First-principles data

| Compound | Case | Method | Remark | Formation energy from 0.875 MgO (rock salt) + 0.125 BeO (wurtzite) [meV per formula unit] |
|---|---|---|---|---|
| MgO/BeO superlattice (rock salt, (110) orientation) | 7 and 1 cation planes in turn, stress-free | r²SCAN+rVV10 | not checked against measurements | 129.1 |